Computed values

orthorhombic BaCuScSe₃ [Cmcm] by DD-r2SCANH with spin-orbit coupling => calculated bandgap 1.6 eV
hexagonal PrSSbTh [P6₃mc] by r2SCAN+rVV10 => ρ_calc 7.76 g cm⁻³, decomposition energy ΔEd (compound minus competing phases) 86 meV per atom, DOS at the Fermi level 0.23 per eV per atom
hexagonal C₃GeV₂W₂ [P6̄m2] by r²SCAN (remark: the magnetic order is undecided) => magnetization M 0.0 μ_B/atom
hexagonal NiPV [P6̄2m], spin polarization neglected by r²SCAN => G 111 GPa, Young modulus 286 GPa